Computed values

DFT-PBEsol gives Cu₅Zn₆ (space group Immm) a computed electronic band gap of 0.00 eV.
DFT-PBEsol predicts that BaLaVO₄ (space group Cmcm) has a computed electronic band gap of 0.00 eV.
DFT-HSE06 gives a slab model of the (112̄0) surface of MgZn₂P₂ (slab thickness of about 8 Å, indexed in the ordered cell, Zn atoms nearest the surface replaced with Be) a computed electronic band gap of 1.92 eV.
HISS gives a (100) slab of MgAc₂O₄ (space group I4/mmm) (7.9 Å thick) a computed electronic band gap of 4.16 eV.